{"formula": "AlAgGeTe₄", "sg": "I-4", "xc": "phonons at Γ and the response to a field (r2SCAN+rVV10)", "static relative permittivity supplied to AMSET": 12.2, "effective polar optical phonon energy ħω_po [meV]": 21}
{"formula": "MgHg2S3", "sg": "Imm2", "xc": "phonons at Γ and the response to a field (r2SCAN+rVV10)", "static relative permittivity supplied to AMSET": 14.0, "effective polar optical phonon energy ħω_po [meV]": 24}
{"formula": "Al2Se3", "sg": "Cc", "xc": "phonons at Γ and the response to a field (r2SCAN)", "static relative permittivity supplied to AMSET": 8.4, "effective polar optical phonon energy ħω_po [meV]": 32}
{"formula": "CuAl5S8", "sg": "F-43m", "xc": "phonons at Γ and the response to a field (r2SCAN)", "static relative permittivity supplied to AMSET": 10.6, "effective polar optical phonon energy ħω_po [meV]": 56}